Simulation summary

Within harmonic transition-state theory on r2SCAN+rVV10//rev-vdW-DF2, Si3H8(ads) → SiH3SiH2SiH2(ads) + H(ads) on MoSi2(112) (tetragonal, Si termination, I precoverage 5.6 nm⁻²) (1.24 nm² cell) (remark: the same calculation in rev-vdW-DF2 missed its lab check on clean surfaces' barriers; the surface itself rearranges; the layer rearranges into a higher form than its reference, and a lower one may exist; the barrier may be far too high, as the path may not begin at the reactant's lowest pose; the search may have missed a lower arrangement of the layer) is found to have a log10 of the site-normalized backward rate constant in s⁻¹ at unit coverages, 300 °C of 2.7.
a single sulfur atom on the (100) face of silver was studied in RPBE (remark: the same calculation in r2SCAN+rVV10 missed its lab check on barriers), where its adatom migration barrier for hopping in the most favorable direction equals 0.708 eV.
Within DD-PBE0, Cl_i defect in amorphous Ga-Zn oxide, cation ratio Ga:Zn = 1:2 (at a site where it rests at charge -1 as a chloride ion, with Cl bonded to Zn at 2.35 Å, Zn at 2.42 Å, Zn at 2.55 Å, Fermi level at the conduction band minimum, against ½Cl2) (remark: a learned potential made the glass; not checked against measurements; one site in one model) is found to have a charged-state formation energy (q = -1) of -2.32 eV.
an extra calcium atom in a borosilicate glass with four B to 15 Si atoms (Fermi level at mid-gap) was studied in r²SCAN (remark: not checked against measurements; the glass is a bond-switching model), where its lowest-energy charge state equals 2 e.
A Zn atom (neighbours O at 1.93, 1.97, 2.03 and 2.05 Å; nearest metal Ga at 3.04 Å) in non-crystalline Ga-Zn oxide of metal composition Ga:Zn = 5:1 (defect-free, quenched sample 4) was studied in HSE06 ΔSCF on r2SCAN geometries (remark: not checked against measurements; a learned potential made the glass), where its Zn 2p core-level shift (CLS) from the mean Zn binding energy in the pristine film equals -0.37 eV.
the aqueous cleavage of the Si-Si bond of Si(OH)-Si at a corner of a ten-atom cage cut from silicon and capped with H, as on a (111) face (a cluster model of silicon) by water (helped by H3PO4) (3 further explicit waters, etchant at 1 mol/L, associative path) was studied in LC-ωPBE-D3(BJ)/SMD//B3LYP-D4 (remark: this method missed its lab check; in ωB97M-V/SMD it lies below a neighboring minimum, so is no barrier from that side), where its free energy at 25 °C of the third activated complex (2 hydrogen transfers) with the separated reactants taken as zero equals 111.1 kJ mol⁻¹.
Within transition-state theory on r2SCAN+rVV10, the etch step (*Ge)2(*SiF)GeF + HF(g) → (*Ge)2GeF2 + *SiHF (HF breaking the Ge-Si dimer bond) on Si0.5Ge0.5(100)-(2×1), with one F on each dimer atom (1.22 nm² cell) (remark: this method missed its lab check on barriers; one random arrangement of the alloy) is found to have a log10 k_ads→TS (s⁻¹) at 25 °C, adsorbed state as reactant of -14.5, a log10 k_ads→TS (s⁻¹) at 250 °C, adsorbed state as reactant of -2.7 and a log10 k_ads→TS (s⁻¹) at 600 °C, adsorbed state as reactant of 3.5.
O-site N in B1 magnesium oxide (net spin 2 μB at charge +1 and 1 μB at charge 0) was studied in HISS (remark: this method missed its lab check), where its transition level ε(1+/0) measured from the VBM equals 1.63 eV and its transition level ε(1+/0) measured down from the CBM equals 6.18 eV.
The ligand transfer F* + ZrCl4 → Cl* + ZrFCl3, which hands Cl to a top Si atom (originally bonded to 3 O and 1 F) on α-cristobalite SiO2(101) with 4.9 F per nm² (1.63 nm² cell) was studied in r2SCAN+rVV10, where its q_Bader(Si, reacting atom) at the TS equals 3.31 e, its q_Bader(F, reacting atom) at the TS equals -0.84 e, its q_Bader(Zr, reacting atom) at the TS equals 2.45 e and its q_Bader(Cl, reacting atom) at the TS equals -0.71 e.
Within HISS, an O vacancy near the amorphous-Al2O3/bixbyite-In2O3(001) interface (0.1 Å into the bixbyite In2O3 from interface 2, at a site bonded to 1 Al + 2 In) (remark: one site in one model; shallow levels aren't counted) is found to have a lowest-energy charge state when the Fermi level lies at the valence band edge of bixbyite In2O3 of 2 e and a thermodynamically stable charge state q at EF = Ec of bixbyite In2O3 of 0.00 e.
The reaction Ge-Se + CH3OH → Ge-OCH3 + H-Se of one molecule with one Ge-Se bond in a-GeSe (at one 2.4 Å bond picked as typical, with the attacked Ge bonded to 2 Se and 2 Ge, and the leaving Se to 2 Ge at an angle of 96° to the bond) was studied in r2SCAN+rVV10 (remark: barely checked against measurements; a learned potential made the glass; probably about 0.2 eV too low, to judge by coupled cluster on molecules), where its transition-state energy relative to the gas-phase molecule and pristine glass equals 2.36 eV and its ETS − E(lowest state of the molecule beside the bond) equals 3.08 eV.
Within ωB97M-V/SMD//B3LYP-D4, the first transition state in the aqueous cleavage of the Si-O bond of Si(OSiH3)2(O⁻)-OSiH3 (a cluster model of SiO2 in an alkali) by HF with H3O⁺ (3 further explicit waters, etchant at 1 mol/L, its parts already together, associative path; at this point: Si-F forms and H transfer) is found to have a Si–O(leaving group) Wiberg bond index of 0.72, an IAO atomic charge at the Si centre of 1.91 e, an IAO-derived partial atomic charge on the O being displaced of -1.00 e and a Wiberg bond order of the Si–F bond being formed of 0.20.